Calculations on an ordered monolayer of the phosphonic acid C7H9O3P (R-PO(OH)2 → RPO3H* + H*, R = benzyl, H* on a surface anion) on unfunctionalized GaN(10-10) (Γ = 4.06 molecules nm⁻², 2/cell) with optB88-vdW on rev-vdW-DF2 geometries (remark: this kind of calculation missed its lab check; such changes were mostly too negative; protons moved, so the layer isn't quite the equation's product) yield a change in work function on coating (the step in the vacuum level, with no band bending) of 0.62 eV.

Calculations on a N–Y defect pair (N_i–Y_Al) in 2H-aluminium nitride (charge +2, spin 1/2, about C1 symmetry, nucleus: N with 1 N at 1.19 Å, 1 Al at 1.88 Å and 1 Y at 2.35 Å, part of the defect and with the most spin) with r²SCAN on HSE06 geometries (remark: in a test radical the isotropic part was over 25% off the all-electron value) yield an isotropic ¹⁴N hyperfine coupling a of 27.1 MHz and an axial ¹⁴N hyperfine coupling b (A∥ = a + 2b) of 29.7 MHz.

With rev-vdW-DF2//r²SCAN+rVV10, we obtain for the etch reaction LaCl3(s) + 2 H2(g) → LaH2Cl(g) + 2 HCl(g) of bulk LaCl3 crystal in P63/m (remark: only r2SCAN+rVV10 has a lab check's verdict) an overall reaction energy per atom removed of 8.05 eV.

Calculations on the reaction O-Hf(NMe2)3* + O3 → O-Hf(NMe2)2(NMeCH2-OOOH)* (oxidant's insertion; following O-H* + Hf(NMe2)4 → O-Hf(NMe2)3* + HNMe2; the grafted Hf is bonded to two O of the surface) on hydroxylated monoclinic HfO2(-111), with 2.3 terminal OH and 2.3 bridging OH per nm² (1.31 nm² cell) with HSE06-D3(BJ)//r²SCAN+rVV10 (remark: not checked against measurements) yield a reaction energy (from the separated reactants to the product, at the best site found) of -2.79 eV.

Calculations on an N vacancy with added H near the interface of Si3N4 on the polar faces of Al0.25Ga0.75N (1.4 Å into the amorphous Si3N4 from interface 2, the N face, (000-1), of Al0.25Ga0.75N against Si3N4) with TASK (remark: one site in one model; shallow levels aren't counted; the passivant doesn't stay bonded at the defect; its depth differs with its charge) yield a stable charge with the Fermi level at the VBM of Al0.25Ga0.75N of 2 e and a stable charge with the Fermi level at the CBM of Al0.25Ga0.75N of 0.00 e.

Calculations on the reaction Hf(hfac)3* + F* + Hhfac(g) → Hf(hfac)4* + HF(g) at a top Hf atom (originally bonded to 6 F) on (-111) HfF4 surface (cell area 1.78 nm²) with rev-vdW-DF2//r²SCAN+rVV10 (remark: not checked against measurements; a state may be metastable) yield a reaction energy of the ligand's uptake of 1.02 eV.

Calculations on thermal ALD of Ru on Ru(10-15) from Ru(chd)(CO)3, then O3 (doses: 10 Pa for 2 s then 100 Pa for 10 s, with 5 s purges, chd: 1,3-cyclohexadiene) with a mean-field microkinetic model on r²SCAN+rVV10//rev-vdW-DF2 (worse than guessing on published processes) (remark: this model missed its lab check; every site acts as a step edge in the model; the precursor already loosens a ligand as it lands; the model has no sink for the precursor's carbon, so any that stays limits growth; saturation is unsure, as dense layers rebuild the surface; unlimited, CVD-like growth from an endless supply of gas, with solid C favoured) yield a net Ru growth per cycle (300 °C) of 900 atoms/nm² and a net Ru growth per cycle (400 °C) of 5500 atoms/nm².

Calculations on an ordered monolayer of the sulfonic acid C6H6O3S (R-SO3H → RSO3* + H*, R = phenyl, H* on a surface anion) on unfunctionalized MgO(100) (Γ = 3.25 molecules nm⁻², 2/cell) with BEEF-vdW on rev-vdW-DF2 geometries (remark: not checked against measurements) yield a reaction energy per molecule (from the uncoated surface and the gas, negative if favourable) of -2.06 eV.

With HISS, we obtain for interstitial molecular O2 in amorphous gallium zinc oxide (Ga:Zn = 5:1) (remark: a learned potential made the glass; not checked against measurements; it may sooner change its charge at most sites; a lower hop is often missed; one hop doesn't show how mobile it is) a standard deviation over sites beside voids of the lowest single-hop barrier (charge 0, O2 moves to another place) of 1.07 eV.

With DFT-LDA, we obtain for polar orthorhombic (Pca21) HfO2 with Gd on 12.5% of the cation sites and compensating vacancies on 3.12% of the O sites ((111) film at 0% biaxial strain, one quasi-random Hf28Gd4O62 cell, single domain, axis 1 the long one and 3 along the polarization as counted from fluorite) (remark: not checked against measurements) a piezoelectric constant d33,f of a clamped film (along its normal) of 0.26 pm/V.

With optB88-vdW on rev-vdW-DF2 geometries, we obtain for an ordered monolayer of the carboxylic acid C12H24O3 (R-COOH → RCOO* + ½ H2, R = 11-hydroxyundecyl) on unfunctionalized RuAl(110) (remark: not checked against measurements; r2SCAN+rVV10's magnetism here may be an artefact; a small difference, which magnifies errors) a reaction energy per added molecule (on going from 3.19 to 3.99 per nm², negative if favourable) of -2.9 eV and a reaction energy per added molecule (on going from 3.99 to 5.32 per nm², negative if favourable) of -3.8 eV.

Calculations on an ordered monolayer of the carboxylic acid C12H24O3 (R-COOH → RCOO* + ½ H2, R = 11-hydroxyundecyl) on adsorbate-free Ta(110) surface (Γ = 3.72 molecules nm⁻², 2/cell) with rev-vdW-DF2 (remark: not checked against measurements) yield a work function of the uncoated surface of 5.06 eV.

With LAK on r²SCAN geometries, we obtain for an O atom (bonded to 4 In; 3.84 Å from the defect) at an O vacancy (charge +2; the missing O was bonded to 4 In; nearest metals In at 2.3 Å, In at 2.7 Å, In at 2.7 Å, In at 2.9 Å and In at 3.5 Å) in amorphous In-Zn oxide (In:Zn = 5:1) (remark: such values missed their lab check; a learned potential made the glass; includes a lasting rearrangement of the glass) a quadrupole coupling C_Q of ¹⁷O of 0.60 MHz.

With r²SCAN, we obtain for H_i in a-In-W-O (In:W = 14:1) (charge +1, as a hydroxyl whose O is bonded to In at 2.18 Å, In at 2.38 Å, In at 2.40 Å, In at 2.63 Å, with the next O 1.97 Å from H) (remark: a learned potential made the glass; this method's wavenumbers just missed their lab check) a harmonic O-H stretch wavenumber of 3569 cm-1, a O-H bond length of 0.973 Å and a Bader charge of H of 0.59 e.

With r²SCAN+rVV10, we obtain for the etch reaction NiO(s) + 2 HCl(g) + 2 NH3(g) → NiCl2(NH3)2(g) + H2O(g) of bulk NiO in Fm-3m (remark: another spin state is close in energy) an overall reaction energy per atom removed of -1.38 eV.

Calculations on a Pt interstitial in alpha-aluminium oxide (charge -1, spin 1/2, about C1 symmetry, nucleus: O with 3 Al at 1.77 to 1.95 Å, 2.68 Å from the atom with the most spin) with DD-PBE0 on HSE06 geometries (remark: this charge is never the stable one) yield an isotropic ¹⁷O hyperfine coupling a of -41.1 MHz, an axial ¹⁷O hyperfine coupling b (A∥ = a + 2b) of -3.17 MHz, a quadrupole coupling eQVzz/h of ¹⁷O of 1.79 MHz and a net spin on the atom (in its Voronoi cell) of 0.022 electrons.

With GGA-PBEsol, we obtain for a freestanding (111) thin film (t = 0.68 nm) of platinum (Pt) in #225 (thickness: 3 atomic layers, adsorbate: Cl (ordered, top side only), coverage: 7.5 atoms/nm²) (remark: not checked against measurements; the adsorbed atoms are so close that they probably repel and overlap) an adsorption energy per Cl atom (against ½ Cl2, negative if bound, without zero-point energy) of -1.04 eV.

Calculations on Mg_4 on clean Si(100)-p(2×2) with buckled dimers (most stable 3D or vertical isomer) with r²SCAN+rVV10 (remark: may include a change of the surface itself; an atom lies within the surface) yield a shortest Mg-Mg distance within the cluster of 2.88 Å, a shortest distance to a surface Si atom of 2.68 Å, a net Bader charge on the cluster of 3.50 e, a net Hirshfeld spin moment on the cluster of 0.0 μB and an adhesion energy against the free cluster frozen in this shape (positive if bound) of 5.46 eV.

Calculations on the etch reaction SnF4(s) + 4 HI(g) → SnI4(g) + 4 HF(g) of bulk SnF4 crystal in I4/mmm with RPBE//r²SCAN+rVV10 (remark: only r2SCAN+rVV10 has a lab check's verdict) yield an overall reaction energy per atom removed of -2.13 eV.

With rev-vdW-DF2, we obtain for an ordered monolayer of the alcohol C4H10O (R-OH → RO* + ½ H2, R = butyl) on adsorbate-free Ni(111) surface (Γ = 5.5 molecules nm⁻², 2/cell) (remark: this kind of calculation missed its lab check) a monolayer thickness (from the uncoated surface's top atom to the molecules', not counting H) of 6.1 Å.

With transition-state theory on r²SCAN+rVV10, we obtain for the reaction NH2* → NH* + H* (ligand's decomposition on a metal; following NH3 → NH2* + H) on clean (111) surface of Cu (surface supercell of 0.88 nm²) (remark: not checked against measurements) a log10 of the rate constant of crossing the barrier in s⁻¹ (100 °C) of -3.8, a log10 of the rate constant of crossing the barrier in s⁻¹ (200 °C) of -0.3, a log10 of the rate constant of crossing the barrier in s⁻¹ (300 °C) of 2.1 and a log10 of the rate constant of crossing the barrier in s⁻¹ (400 °C) of 3.7.

Calculations on the nearest metal to an H on metal at an O vacancy holding one H (charge +1) in amorphous phase of In-Ga-Zn-O with 1:1:4 cation stoichiometry with HSE06 ΔSCF on r²SCAN geometries (remark: not checked against measurements; a learned potential made the glass; without the cell's charged background, about 0.2 eV higher per unit of positive charge; some sites include a lasting rearrangement of the glass) yield a core-level Ga 2p binding-energy shift (relative to its element's mean in the defect-free film, mean over 8 sites where that is Ga) of 0.38 eV, a core-level Ga 2p binding-energy shift (relative to its element's mean in the defect-free film, lowest of 8 sites where that is Ga) of 0.11 eV, a core-level Ga 2p binding-energy shift (relative to its element's mean in the defect-free film, highest of 8 sites where that is Ga) of 0.65 eV, a core-level Zn 2p binding-energy shift (relative to its element's mean in the defect-free film, mean over 9 sites where that is Zn) of 0.48 eV, a core-level Zn 2p binding-energy shift (relative to its element's mean in the defect-free film, lowest of 9 sites where that is Zn) of 0.13 eV and a core-level Zn 2p binding-energy shift (relative to its element's mean in the defect-free film, highest of 9 sites where that is Zn) of 1.04 eV.

With GGA-PBEsol, we obtain for Mg diffusion along the Cu(111)/N-terminated WC-type TaN(0001) coincidence interface (commensurate 4:3 interface supercell, rotated 30°, TaN strained -0.6%/-0.6%) (remark: the same calculation in r2SCAN missed its lab check; an idealized interface) an energy of the substitutional Mg above the most stable state of Mg there of 0.00 eV and an energy of the pair of substitutional Mg and a vacancy on Cu sites above the most stable state of Mg there of 0.25 eV.

Calculations on an In atom (bonded to 6 O; to 5 O without the defect; 2.61 Å from the defect) at interstitial H (charge +1; as a hydroxyl; nearest metals In at 2.6 Å, In at 2.7 Å, In at 3.0 Å, In at 3.1 Å and In at 3.1 Å) in amorphous ternary oxide containing indium and zinc in a mole ratio of 2 to 1 with HSE06 on r²SCAN geometries (remark: such values missed their lab check, which had only other elements; a learned potential made the glass; includes a lasting rearrangement of the glass) yield a quadrupole coupling C_Q of ¹¹⁵In of 273 MHz.

Calculations on a C atom (in C9H21O3Ti; bonded to 3 H and C; one of 6 alike) of the adsorbed product of the step O-H* + Ti(OiPr)4 → O-Ti(OiPr)3* + iPrOH on hydroxylated wurtzite ZnO(0001), with 5.6 bridging OH per nm² (coverage 0.92 per nm²) with HSE06 ΔSCF on r²SCAN+rVV10 geometries (remark: not checked against measurements; the slab has an unscreened polarization field; the product may have lower forms) yield a core-level C 1s binding-energy shift (relative to C bonded to 3 H and C in gaseous Ti(OiPr)4) of -2.36 eV.

Calculations on an O atom (bonded to 2 Ga and 1 Zn at 1.81 to 1.99 Å) in amorphous Ga-Zn oxide (Ga:Zn = 2:1) (defect-free, quenched sample 5) with LAK on r²SCAN geometries (remark: such values missed their lab check; a learned potential made the glass) yield a quadrupole coupling C_Q of ¹⁷O of 4.97 MHz.

With GGA-PBEsol, we obtain for a rutile TiO2 supercell (16 formula units) with 2 Al and 1 Mo substituting for Ti atoms (most stable configuration found, cell and ions fully relaxed, Cm symmetry, ideal rutile axes (a ≤ b)) (remark: the same calculation in PBEsol on the r2SCAN+rVV10 structure missed its lab check) an optical permittivity along a of 6.76, an optical permittivity along b of 6.76 and an optical permittivity along c of 8.04.

With r²SCAN+rVV10, we obtain for an unsupported (101) nanosheet comprising 6 cationic layers of t-ZrO2 (P42/nmc) (clean 1×2 slab cell, 1 Si replacing Zr per 91 Å² cell, dopants in the surface cation layer, indices w.r.t. the 3.6 × 3.6 × 5.2 Å cell) (remark: not checked against measurements) a solution energy (taking up α-cristobalite and giving off monoclinic ZrO2) of 0.582 eV per Si and a change on doping in the vacuum-level step (face near the dopants minus far face) of 0.44 eV.

With r²SCAN, we obtain for an O atom (bonded to 2 In and 2 Ga; to 3 Ga without the defect; 2.54 Å from the defect) at interstitial H (charge -1; as a hydroxyl; nearest metals Ga at 2.3 Å, Zn at 2.5 Å, In at 2.6 Å, Ga at 3.1 Å and In at 3.1 Å) in amorphous phase of In-Ga-Zn-O with 2:3:1 cation stoichiometry (remark: such values missed their lab check; a learned potential made the glass; metals trap two of the electrons, and in HSE06 such forms are almost never as stable as charge +1; includes a lasting rearrangement of the glass) a quadrupole coupling C_Q of ¹⁷O of 2.50 MHz and a field-gradient asymmetry η of 0.72.

Calculations on the vapor-phase exchange reaction [Ti(CH3CH(CH3)O)4] + Al(CH3)3 → [Ti(CH3CH(CH3)O)3(CH3)] + [Al(CH3CH(CH3)O)(CH3)2] with ωB97M-V//ωB97X-D3(BJ) (remark: not checked against measurements) yield a reaction enthalpy at 298 K of 8.1 kJ/mol, a Gibbs energy of reaction at 100 °C and 1 bar of -0.4 kJ/mol, a Gibbs energy of reaction at 200 °C and 1 bar of -3.0 kJ/mol, a Gibbs energy of reaction at 300 °C and 1 bar of -5.8 kJ/mol and a Gibbs energy of reaction at 400 °C and 1 bar of -8.6 kJ/mol.

Calculations on oxygen vacancy with 2 incorporated hydrogen atoms near the interface of amorphous SiO2 on amorphous InGaZnO4 (within non-crystalline InGaZnO4, 6.3 Å from interface no. 2) with HISS (remark: one site in one model; the glass itself may hold the carrier; the passivant doesn't stay bonded at the defect; includes a wider rearrangement of the stack; an unsure charge correction; its depth differs with its charge; the same calculation in HSE06 missed its lab check) yield a transition level above valence band of amorphous InGaZnO4 (+4/+2) of 3.24 eV.

With DD-RSH-CAM, we obtain for vanadium (V, which isn't a vacancy) on In's site in zinc-blende InSb in F-43m (remark: an unsure finite-size correction; spin-orbit coupling matters here, and is left out; less sure for a partly filled d or f shell; a charge may not be stable; this method missed its lab check) a transition level above valence band (0/-1) of 0.34 eV and a transition level below conduction band (0/-1) of 0.10 eV.